Simulation summary

Al<sub>2</sub>Re<sub>3</sub>Si<sub>4</sub> (space group C2) | r2SCAN | calculated band gap: 0.00 eV